Calculated properties

According to transition-state theory on PBEsol, a single V adatom on Mo(100) (remark: the same calculation in r2SCAN+rVV10 missed its lab check on barriers) has a k_hop per path along the easiest direction (T = 25 °C) of 0.0032 s⁻¹, a k_hop per path along the easiest direction (T = 100 °C) of 3.5 s⁻¹, a k_hop per path along the easiest direction (T = 250 °C) of 11000 s⁻¹ and a k_hop per path along the easiest direction (T = 400 °C) of 900000 s⁻¹. At the optB88-vdW//rev-vdW-DF2 level, Ir(100) bearing a Cp adlayer (supercell area of 1.86 nm²) (remark: not checked against measurements; a forced packing, past saturation) shows an average formation energy per adsorbate with respect to CH4 and H2 gases, 3.8 adsorbates/nm² of 4.12 eV, an average formation energy per adsorbate with respect to CH4 and H2 gases, 4.3 adsorbates/nm² of 4.58 eV and an average formation energy per adsorbate with respect to CH4 and H2 gases, 4.8 adsorbates/nm² of 5.02 eV. At the HSE06 ΔSCF on r2SCAN+rVV10 geometries level, an F atom (bonded to W; one of 3 alike) of intact adsorbed WF6 on monoclinic ZrO2(-111) hydroxylated to 4.5 bridged OH groups/nm² (coverage = 0.75/nm2) (remark: its lab check passed, but had no case like this; a bond of the surface opens; less sure, as electrons probably drifted into a level that the hole pulls down) shows a F 1s BE (vs. E_vac of the adsorbate-free surface, one-point calibration to experiment) of 689.94 eV. At the DFT-r2SCAN level, the complex formed by a Hf-for-Al substitution and the La vacancy in rhombohedral lanthanum aluminate (charge -2, atom: Hf with 6 O at 1.97 to 2.07 Å, part of the defect) shows a net Bader charge on Hf in the ground state of 2.53 e. According to G0W0@ωB97X-D3(BJ)//ωB97X-D3(BJ), gaseous Si(NH2)(OMe)2 (name: amidodimethoxosilicon) (remark: not checked against measurements) has an ionization energy of occupied level 19, counted from the highest, degenerate levels grouped of 30.9 eV and an ionization energy of occupied level 20, counted from the highest, degenerate levels grouped of 31.4 eV. According to r2SCAN+rVV10, a Mn interstitial defect in zinc-blende gallium antimonide (remark: a lower state may be missing) has an unpaired-electron count n_unp at a net charge of +2 of 5 and an unpaired-electron count n_unp at a net charge of +1 of 4. At the rev-vdW-DF2//r2SCAN+rVV10 level, the reaction Hf(OCH3)3* + F* + CH3OH(g) → Hf(OCH3)4* + HF(g) at the added Hf atom (originally bonded to 6 F) on HfF4(100) + 1 HfF4 unit (1.52 nm² supercell) (remark: not checked against measurements) shows a ligand-uptake reaction energy of 0.53 eV. According to HSE06 on r2SCAN geometries, a Zn atom (bonded to 4 O; 3.87 Å from the defect) at an O vacancy (charge 0; the missing O was bonded to 4 Zn; nearest metals Zn at 1.5 Å, Zn at 1.7 Å, Zn at 2.4 Å, Zn at 2.9 Å and Zn at 3.0 Å) in a-GaZnO (Ga:Zn = 1:5) (remark: such values missed their lab check; a learned potential made the glass; includes a lasting rearrangement of the glass) has a C_Q(⁶⁷Zn) of -27.8 MHz. According to LAK on r2SCAN geometries, an H atom (neighbours Ga at 1.60 Å (which has 3 O), Zn at 1.93 Å (3 O); nearest O at 2.73 and 2.74 Å) at an O vacancy holding two H (charge 0; as two H on metals; the missing O was bonded to 2 Ga and 2 Zn; nearest metals Ga at 2.2 Å, Ga at 2.4 Å, Zn at 2.5 Å, Zn at 2.6 Å and Ga at 3.6 Å) in a-GaZnO (Ga:Zn = 2:1) (remark: such values missed their lab check, which had only other elements; a learned potential made the glass) has a quadrupolar coupling C_Q(²H) of 0.068 MHz and an EFG asymmetry parameter η of 0.29. At the transition-state theory on r2SCAN-D4//PBE0-D3(BJ) level, the gas-phase reaction Sc(OMe)3 → ScH(OMe)2 + HCHO (remark: not checked against measurements; the saddle lies below the separated products) shows a log10(k∞/s⁻¹) at 200 °C of -12.4, a log10(k∞/s⁻¹) at 300 °C of -7.0 and a log10(k∞/s⁻¹) at 400 °C of -3.2. At the HISS level, a Si dangling bond (backed by two Si and one O) with added O near the interface of HfO2 on Si(001) (distance from interface 2 0.6 Å, within Si, underside (001) face adjoining HfO2) (remark: one site in one model; the site was built around H, so may be tight; a lower structure may be missing; the passivant also bonds to other atoms; not checked against measurements) shows an O binding energy at fixed charge state q = -1 (free-atom reference, positive = bound) of 7.68 eV, a binding energy relative to an isolated O atom with the Fermi level at the Si valence band maximum (positive = bound) of 5.88 eV, a dissociation energy to release a free O atom with the Fermi level at midgap of Si (positive if bound) of 7.05 eV and an Eb vs. free O atom (EF = EC of Si, positive if bound) of 7.68 eV. According to RPBE on rescaled rev-vdW-DF2 geometries, H diffusion into the Ni/Si-terminated NiSi(010) surface (axis order b < a < c, weakest-bound atom of the adsorbed H layer, 10.4 nm⁻² or 6 per cell, with the others on the surface, most stable site (depth ≤ 2.15 Å) to most stable site (depth 2.15–4.3 Å)) (remark: not checked against measurements; not the effective barrier, as the route passes a lower minimum that would trap the atom) has a saddle-point energy relative to the initial site, ZPE not included of 0.29 eV. At the HSE06 ΔSCF on r2SCAN+rVV10 geometries level, an O atom (bonded to C; accepting an H bond from O) of intact adsorbed hexafluoroacetylacetone (enol) on bare Cu2O(111) (coverage 0.81 per nm²) (remark: its lab check passed, but had no case like this; another termination may be more stable; the surface is metastable, as it has a lower form; includes a rearrangement of the slab; at best metastable, as a reacted form is lower; less sure, as electrons probably drifted into a level that the hole pulls down) shows an O 1s BE (vs. E_vac of the adsorbate-free surface, one-point calibration to experiment) of 536.25 eV and an O 1s CLS relative to the substrate component of 0.58 eV. According to HSE06 ΔSCF on r2SCAN+rVV10 geometries, a C atom (in C4H11O3Si; bonded to 3 H and C; one of 2 alike) of the adsorbed product of the step O-Si(OEt)3* + H2O → O-Si(OH)(OEt)2* + EtOH (earlier: Si(OEt)4 binds at O-H and loses OEt as EtOH) on hydroxylated monoclinic HfO2(-111) surface (2.3 terminal OH/nm², 2.3 bridging OH/nm²) (coverage = 0.76/nm2) (remark: its lab check passed, but had no case like this; the product may have lower forms) has a C 1s BE (vs. E_vac of the adsorbate-free surface, one-point calibration to experiment) of 289.72 eV. According to binary-encounter-Bethe (BEB) theory on Hartree-Fock orbitals with an ωB97M-V threshold, gaseous CHBr (name: bromomethylene) (remark: this method missed its lab check; a ground state's spin is unsure) has a maximum total EI cross section of 6.32 Å². At the PBE0-D3(BJ)//ωB97X-D3(BJ) level, the gas-phase dissociative electron attachment e⁻ + CoCp(SMe2) → Co(SMe2) + Cp⁻ (remark: not checked against measurements; a ground state's spin is unsure) shows a 0 K thermochemical limit for the reaction of 1.93 eV. According to transition-state theory with Eckart tunneling on PW6B95-D3(BJ)//ωB97X-D3(BJ), the gas-phase ligand-exchange reaction RhH(CO)4 + Ga(CH3)3 → Rh(CH3)(CO)4 + GaH(CH3)2 (remark: not checked against measurements; a far lower saddle may exist) has a log10(k∞/cm³ molecule⁻¹ s⁻¹) at 100 °C of -38.4, a log10(k∞/cm³ molecule⁻¹ s⁻¹) at 200 °C of -33.5, a log10(k∞/cm³ molecule⁻¹ s⁻¹) at 300 °C of -30.2 and a log10(k∞/cm³ molecule⁻¹ s⁻¹) at 400 °C of -27.9. At the PBEsol on HSE06 geometries level, P on Si's site next to Ti on Si's site in β-Si3N4 (space group P63/m) (charge -2, spin 1/2, about C1 symmetry, nucleus: N with 1 P at 1.66 Å, 1 Si at 1.69 Å and 1 Ti at 1.94 Å, 1.94 Å from the atom with the most spin) shows an a_iso(¹⁴N) of -1.84 MHz, a ¹⁴N dipolar HFCC A_dip (A∥ = A_iso + 2A_dip) of -0.69 MHz, a ¹⁴N NQCC of 2.08 MHz and a N↑ − N↓ in the atom's Voronoi cell of 0.026 electrons. According to DD-PBE0 on HSE06 geometries, an Os-for-Ti substitution in tetragonal strontium titanate (space group I4/mcm) (charge +2, spin 1, about C1 symmetry, nucleus: O with 1 Os at 1.93 Å, 1 Ti at 2.06 Å and 2 Sr at 2.74 to 2.77 Å, 1.93 Å from the atom with the most spin) (remark: some of the distortion may be the host's own) has a ¹⁷O hyperfine coupling (Axx + Ayy + Azz)/3 of -3.60 MHz, a ¹⁷O anisotropic HFCC A_aniso (A∥ = A_iso + 2A_aniso) of 6.58 MHz, a ¹⁷O quadrupole coupling constant of -4.57 MHz and a N↑ − N↓ in the atom's Voronoi cell of 0.163 electrons. According to HSE06 ΔSCF on r2SCAN+rVV10 geometries, a C atom (in CHO; bonded to H and O, and to N of the surface) of reacted CO (turned into CH2NO (with NH2 from the slab, on Si)) on α-cristobalite SiO2(101) with 4.9 NH2 per nm² (coverage 0.61 per nm²) (remark: not checked against measurements; one of several forms of this termination; the surface is metastable, as it has a lower form; other products may be lower; less sure, as electrons probably drifted into a level that the hole pulls down) has a C 1s core-electron binding energy shift (ΔCEBE) relative to C bound to O in an isolated CO molecule of -3.98 eV. At the B3LYP-D4/C-PCM level, the second intermediate in the aqueous cleavage of the Si-As bond of Si(OH)3-AsH2 (a cluster model of arsenic-doped silicon) by HF2⁻ (3 further explicit waters, etchant at 1 mol/L, associative path; at this point: with the bond broken and a new group on the center) shows an angle subtended at the central atom by the added group and the leaving group of 98 degrees. At the r2SCAN + T-matrix level, a substitutional vanadium atom in carbon (space group Fd-3m) (charge state q = 0, spin S = 1/2) (remark: not checked against measurements; leaves out scattering by the defect's spin or reorientation; rough, as its electronic state depends on the k-points) shows a first (lowest) phonon-scattering resonance frequency, from phase shifts, whether sharp or broad of 5.8 THz. According to G0W0@ωB97X-D3(BJ)//ωB97X-D3(BJ), gaseous CuCp(NCMe) (name: (acetonitrile)(cyclopentadienyl)copper) (remark: not checked against measurements) has an ionization energy of occupied level 7, counted from the highest, degenerate levels grouped of 12.7 eV, an ionization energy of occupied level 8, counted from the highest, degenerate levels grouped of 13.7 eV, an ionization energy of occupied level 9, counted from the highest, degenerate levels grouped of 16.1 eV, an ionization energy of occupied level 10, counted from the highest, degenerate levels grouped of 16.4 eV, an ionization energy of occupied level 11, counted from the highest, degenerate levels grouped of 16.8 eV and an ionization energy of occupied level 12, counted from the highest, degenerate levels grouped of 16.9 eV. At the r2SCAN ΔSCF level, a Cu-for-Zn substitution in zinc-blende ZnSe (charge -1, atom: Zn with 4 Se at 2.42 to 2.47 Å, 4.0 Å from the defect) (remark: such values missed their lab check, which had only other elements) shows a Zn 2p binding energy shift with respect to the pristine bulk of -0.41 eV, a Zn 2p initial-state CLS vs. defect-free bulk of -0.39 eV and a ΔEB(Zn 2p) due to final-state effects (vs. the pristine host) of -0.02 eV. According to DFT (LDA), TiO2:Lu,H (rutile, 1 Lu_Ti + 1 H_i in 16 f.u.) (stress-free P1 cell, most stable atomic arrangement found, axes from the ideal rutile unit cell (a ≤ b)) (remark: not checked against measurements; the rutile cell can't hold a distortion that may lower it; undoped rutile TiO2 comes out much too soft; includes local shifts around the defects) has a mean Ti polar displacement along the a axis of 0.016 Å, a mean polar displacement Δ_Ti along b of 0.009 Å and a mean polar off-centring of titanium along the c axis of 0.015 Å. At the r2SCAN-D4/SMD//B3LYP-D4 level, the attack of aqueous F⁻, accompanied by NH4⁺, on SiGe (modeled by the GeH(SiH3)(OH)-SiH3 cluster) with rupture of the Ge–Si bond (3 additional explicit water molecules, 1 M preassociated etchant, direct pathway without adduct formation) (remark: this method missed its lab check) shows a free energy of the pre-reaction complex with respect to the isolated reactants at 25 °C of 21.0 kJ/mol, a Gibbs energy with respect to the infinitely separated reactants of the intermediate with the bond cleaved and a new group attached to the centre at 25 °C of 130.9 kJ/mol, a TS2 free energy referenced to the free reactants (H-transfer step, T = 25 °C) of 121.6 kJ/mol and a G(product complex) − G(separated reactants) at 25 °C of 18.2 kJ/mol. According to DFT-HSE06, the complex formed by a F-for-O substitution and a Mg-for-Hf substitution in HZO (space group Pc) (polar orthorhombic phase, Hf and Zr in alternate (001) planes, charge 0, spin 1/2, on the O site with 1 Hf and 2 Zr at a mean 2.11 Å, about C1 symmetry, nucleus: Zr with 7 O at 2.01 to 2.27 Å, 2.27 Å from the atom with the most spin) (remark: this charge is never the stable one; the isotropic part is numerically unsure by about 3 MHz; the isotropic part lacks core polarization) has an a_iso(⁹¹Zr) of 8.69 MHz. According to DFT-r2SCAN, an unsupported (010) film with a thickness of 1.38 nm, made of palladium monosilicide (space group Pnma) (8-layer slab at 300 K, current in the [001] direction) (remark: not checked against measurements) has a conductance per unit width in the ballistic limit of 5.34 G₀/nm, a ballistic conductance per unit area of 0.300 ×10¹⁵ S/m², a ballistic conductance per unit area normalised by its bulk value of 0.656 and a (σ/τ)/(σ/τ)_bulk at equal constant τ of 0.352. At the RPBE//rev-vdW-DF2 level, the reaction Ni(CO)* → Ni* + CO* on Si-terminated NiSi2(111) precovered with 15.6 Ni per nm² (supercell area of 1.15 nm²) shows an activation barrier relative to the adsorbed reactant of 1.18 eV and a reverse barrier referenced to the products adsorbed separately of 0.82 eV. According to DFT-r2SCAN, Ag migration by the interstitial mechanism in cubic Sc2O3 (space group Ia-3) (path: the lowest for long-range travel, charge +1) (remark: a rival form or path lies close; not checked against measurements) has a lowest principal value of the migration dipole tensor, P_saddle − ⟨P_ground⟩ with the ground state averaged over its orientations (positive when it dilates the lattice) of -1.3 eV, a middle eigenvalue of ΔP = P_saddle − ⟨P_ground state⟩, with ⟨ ⟩ the average over orientations (positive for lattice expansion) of 5.7 eV and a ΔP_max, largest principal elastic dipole of the transition state after subtracting the orientation-averaged ground-state dipole (positive for dilatation of the crystal) of 8.7 eV. According to DFT (LDA), Ga-doped rocksalt ZnO with Ga on 12.5% of cation sites and charge-compensating cation vacancies on 6.25% (unstressed, disorder represented by a single Zn39Ga6O48 quasirandom cell) (remark: the same calculation in r2SCAN+rVV10 missed its lab check) has an energy relative to the wurtzite-type (B4) structure of 113.8 meV per formula unit. According to r2SCAN+rVV10//rev-vdW-DF2, the surface step CHNH2* → NH2* + CH* on aluminum/copper-terminated θ-CuAl2(101) (remark: the same calculation in rev-vdW-DF2 missed its lab check) has an activation barrier relative to the adsorbed reactant of 0.97 eV.